| compound | space group | system | theory | result |
|---|---|---|---|---|
| Ir3Sn4 | #62 | (101) surface plane | DFT (PBEsol) | electron work function 4.41 eV |
| monoclinic LaTaO4 | #14 | Sc replacing Ta | r2SCAN, against HSE06's band edges | donor transition level below the conduction band minimum 3.84 eV; acceptor charge transition level referenced to the VBM 1.21 eV; deepest defect transition level, from the nearer of the VBM and CBM 1.21 eV |
| Tl3S4 | R-3m | - | r2SCAN+rVV10 | V/N 23.4 A^3/atom |
| HfZr2 | #191 | - | DFT (r2SCAN) | shear modulus 60 GPa; Young's modulus of elasticity 150 GPa |
| Nb2Co3Ge | #194 | - | r2SCAN+rVV10 | enthalpy of formation -0.26 eV atom⁻¹ |
| pyrite PtN2 | - | (100) surface plane | r2SCAN+rVV10 | surface energy γ 2.79 J m⁻² |
| Sr3NiZn2 | #62 | - | r2SCAN+rVV10 | enthalpy of formation -0.12 eV atom⁻¹ |
| CSe2 | Cmce | no spin | r2SCAN+rVV10 | V/N 28.3 A^3/atom |